formula & symmetry & functional & remark & result & experiment \\
\hline
Ag4HgSi2S7 & Cc & HSE06 hybrid DFT & - & high-frequency relative permittivity 5.87; index of refraction 2.42; birefringence 0.106; below-gap reflectance 0.173; electronic polarizability 45.1 Å³ per formula unit & - \\
Hf$_2$(CN$_2$)N$_2$ & P-3m1 & HSE06 hybrid DFT & - & high-frequency relative permittivity 5.60; index of refraction 2.37; birefringence 0.333; below-gap reflectance 0.165; electronic polarizability 12.4 Å³ per formula unit & - \\
Ba$_2$CrNbO$_6$ (barium chromium niobium oxide) & Fm-3m & r²SCAN+U and HSE06 & - & high-frequency relative permittivity 4.96; ε$_{ion}$ 19.7; index of refraction 2.23; birefringence 0.000; below-gap reflectance 0.145; electronic polarizability 17.8 Å³ per formula unit & - \\
LaMnF5 & C2/c & r²SCAN+U and HSE06 & - & high-frequency relative permittivity 2.13; ε$_{ion}$ 7.00; index of refraction 1.46; birefringence 0.019; below-gap reflectance 0.035; electronic polarizability 7.92 Å³ per formula unit & - \\
ZnRhF$_5$ (zinc rhodium fluoride) & C2/c & r2SCAN meta-GGA & - & high-frequency relative permittivity 3.21; ε$_{ion}$ 5.25; index of refraction 1.79; birefringence 0.104; below-gap reflectance 0.081; electronic polarizability 8.91 Å³ per formula unit & - \\
Sr$_2$LaCu$_2$GaO$_7$ & Ima2 & r²SCAN and HSE06 & - & high-frequency relative permittivity 4.22; ε$_{ion}$ 9.60; index of refraction 2.05; birefringence 0.150; below-gap reflectance 0.119; electronic polarizability 21.7 Å³ per formula unit & - \\
magnesium orthovanadate & R-3m & HSE06 hybrid DFT & - & high-frequency relative permittivity 3.36; index of refraction 1.83; birefringence 0.027; below-gap reflectance 0.087; electronic polarizability 15.0 Å³ per formula unit & - \\
AgGaSiS4 & I-4 & r2SCAN meta-GGA & - & high-frequency relative permittivity 5.46; ε$_{ion}$ 2.72; index of refraction 2.34; birefringence 0.017; below-gap reflectance 0.160; electronic polarizability 22.1 Å³ per formula unit & - \\
Cs2KTbCl6 & Fm-3m & r²SCAN and r²SCAN+rVV10 & has imaginary modes & high-frequency relative permittivity 2.53; index of refraction 1.59; birefringence 0.000; below-gap reflectance 0.052; electronic polarizability 27.6 Å³ per formula unit; ω$_{LO}$,max 300 cm⁻¹ & - \\
KNaNbOF$_5$ & Pna2$_1$ & HSE06 hybrid DFT & - & high-frequency relative permittivity 2.07; index of refraction 1.44; birefringence 0.040; below-gap reflectance 0.032; electronic polarizability 8.88 Å³ per formula unit & - \\
sodium aluminum dioxide & Pna2$_1$ & HSE06 hybrid DFT & - & high-frequency relative permittivity 2.43; index of refraction 1.56; birefringence 0.012; below-gap reflectance 0.048; electronic polarizability 3.78 Å³ per formula unit & refractive index = 1.566 (at 589 nm) \\
barium disulfide & Immm & HSE06 hybrid DFT & - & high-frequency relative permittivity 4.22; index of refraction 2.05; birefringence 0.281; below-gap reflectance 0.119; electronic polarizability 11.1 Å³ per formula unit & - \\
Sc$_2$TiO$_5$ (scandium titanium oxide) & Pnma & r2SCAN meta-GGA & - & high-frequency relative permittivity 4.99; ε$_{ion}$ 26.3; index of refraction 2.23; birefringence 0.160; below-gap reflectance 0.146; electronic polarizability 12.1 Å³ per formula unit & - \\
Li$_3$Ga(BO$_3$)$_2$ & P-1 & r2SCAN meta-GGA & - & high-frequency relative permittivity 2.67; ε$_{ion}$ 3.61; index of refraction 1.63; birefringence 0.080; below-gap reflectance 0.058; electronic polarizability 9.93 Å³ per formula unit & - \\
KHo2CuSe4 & Cmcm & r²SCAN and r²SCAN+rVV10 & - & high-frequency relative permittivity 6.57; ε$_{ion}$ 8.10; index of refraction 2.56; birefringence 0.204; below-gap reflectance 0.193; electronic polarizability 30.7 Å³ per formula unit & - \\
K$_5$V$_3$F$_{14}$ (potassium vanadium fluoride) & Cccm & HSE06 hybrid DFT & - & high-frequency relative permittivity 2.09; index of refraction 1.45; birefringence 0.006; below-gap reflectance 0.033; electronic polarizability 21.4 Å³ per formula unit & - \\
BaMoN$_3$ (barium molybdenum nitride) & C2/m & r2SCAN meta-GGA & - & high-frequency relative permittivity 10.1; ε$_{ion}$ 24.3; index of refraction 3.18; birefringence 1.322; below-gap reflectance 0.272; electronic polarizability 15.1 Å³ per formula unit & - \\
neodymium oxytungstate & P2$_1$2$_1$2$_1$ & HSE06 hybrid DFT & - & high-frequency relative permittivity 4.10; index of refraction 2.03; birefringence 0.029; below-gap reflectance 0.115; electronic polarizability 15.6 Å³ per formula unit & - \\
MoP$_2$O$_8$ & P2$_1$2$_1$2 & r²SCAN and r²SCAN+rVV10 & - & high-frequency relative permittivity 2.97; ε$_{ion}$ 3.39; index of refraction 1.72; birefringence 0.085; below-gap reflectance 0.071; electronic polarizability 12.9 Å³ per formula unit & - \\
monocarbonate AFm (Ca$_4$Al$_2$(CO$_3$)(OH)$_{12}$·5H$_2$O) & - & r²SCAN and r²SCAN+rVV10 & - & high-frequency relative permittivity 2.50; ε$_{ion}$ 3.85; index of refraction 1.58; birefringence 0.032; below-gap reflectance 0.051; electronic polarizability 32.9 Å³ per formula unit & - \\
HIO3 & P212121 & HSE06 hybrid DFT & - & high-frequency relative permittivity 3.85; index of refraction 1.96; birefringence 0.158; below-gap reflectance 0.105; electronic polarizability 6.95 Å³ per formula unit & refractive index = 1.98 (α, at 633 nm), size of the birefringence = 0.1371 (α, single crystal, at 1064 nm) \\
AgCrGeSe$_3$ & Cmcm & r²SCAN and PBEsol+U & has imaginary modes & high-frequency relative permittivity 17.6; index of refraction 4.20; birefringence 0.616; below-gap reflectance 0.379; electronic polarizability 26.7 Å³ per formula unit; ω$_{LO}$,max 286 cm⁻¹ & - \\
Sr$_2$CoTeO$_6$ & P-1 & HSE06 hybrid DFT & - & high-frequency relative permittivity 3.80; index of refraction 1.95; birefringence 0.014; below-gap reflectance 0.104; electronic polarizability 14.5 Å³ per formula unit & - \\
Nd$_4$N$_2$Se$_3$ & C2/c & r2SCAN meta-GGA & - & high-frequency relative permittivity 7.10; ε$_{ion}$ 12.1; index of refraction 2.67; birefringence 0.074; below-gap reflectance 0.206; electronic polarizability 34.8 Å³ per formula unit & - \\